DFT results

HSE06 + SOC predicts that electrons in the conduction band of BaSiF6 (space group R-3m) has a highest power factor over relaxation time (300 K) of 2.9 ×10¹⁰ W/(m K² s), a highest power factor over relaxation time (600 K) of 8.1 ×10¹⁰ W/(m K² s) and a highest power factor over relaxation time (900 K) of 14 ×10¹⁰ W/(m K² s).
r²SCAN + SOC gives hole carriers in Zr3Pd4Bi2Sb2 (space group I-42m) (remark: The undoped crystal's own electrons and holes change the coefficient by 10 μV/K or more up to 10¹⁸ per cm³ at 600 K and up to 10¹⁹ at 900 K, and the second set's often at heavier doping and lower temperature too. Those values, of which some even have their sign reversed, hang on the gap, and on giving electrons and holes the same relaxation time. HSE06 gives these bands a gap of 0.58 eV) a highest power factor over relaxation time (300 K) of 8.8 ×10¹⁰ W/(m K² s), a highest power factor over relaxation time (600 K) of 21 ×10¹⁰ W/(m K² s) and a highest power factor over relaxation time (900 K) of 32 ×10¹⁰ W/(m K² s).